| Formula | System | Theory | Remark | log10 of the first-order rate constant in s⁻¹ for barrier crossing from the adsorbed state at 300 °C | log10 of the first-order rate constant in s⁻¹ for barrier crossing from the adsorbed state at 400 °C |
|---|---|---|---|---|---|
| OH-terminated α-cristobalite SiO2(101) with 4.9 OH nm⁻² as single silanols | reaction O-AlH2(NEtMe2)* + H2O → O-AlH(OH)(NEtMe2)* + H2 (co-reactant's ligand exchange; following O-H* + AlH3(NEtMe2) → O-AlH2(NEtMe2)* + H2; the grafted Al is bonded to one O of the surface), 1.63 nm² cell | transition-state theory on RPBE//r2SCAN+rVV10 | r2SCAN+rVV10 missed its lab check on barriers | 5.6 | 6.5 |